Y3Rh2AuZn3 (No. 189) by DFT-r2SCAN → DOS(EF) (with SOC) 0.46 per eV per atom
La2Pt4AlGe3 (No. 115) by DFT-r2SCAN → DOS(EF) (with SOC) 0.52 per eV per atom